formula & method & VBM of BiNbO4 relative to YTaO4 [eV] & CBM of BiNbO4 relative to YTaO4 [eV] \\
\hline
BiNbO4 (010) on top of YTaO4 (001) & r2SCAN+rVV10 with HSE06 band edges & 2.63 & 1.14 \\